Al2CTe [I-42d]; HSE06 with spin-orbit coupling; calculated band gap 1.3 eV
D019 Ti3In; r2SCAN meta-GGA; spin polarisation of the current, negative for the minority spin 0.00 %; lowest plasma frequency of any direction 1.86 eV; highest plasma frequency of any direction 2.87 eV; resistivity times mean free path 23.9 10⁻¹⁶ Ω m²; resistivity times mean free path, along the best axis 15.6 10⁻¹⁶ Ω m²; resistivity times mean free path, along the worst axis 32.5 10⁻¹⁶ Ω m²
SrCu2GeS4 [I-42m]; Boltzmann equation in r²SCAN+rVV10; mean width of the phonons, as a share of their frequency, at 300 K by the Boltzmann equation in r2SCAN 8.55 %
Sr4ZrN4 [P-1]; phonons at Γ and the response to a field (r²SCAN); static permittivity, as AMSET was given it 16.2; polar phonon's effective energy 47 meV
LiBC (lithium borocarbide) [P6_3/mmc]; optB86b-vdW; volume 8 Å³ per atom
CaYIn [P6_3/mmc]; r2SCAN meta-GGA; energy of formation -0.5 eV per atom
Sr7Pt3 [P6_3mc]; r2SCAN meta-GGA; energy of formation -0.6 eV per atom
Y8InSe4 [I4/m]; r2SCAN meta-GGA; net moment 0.0 μB per atom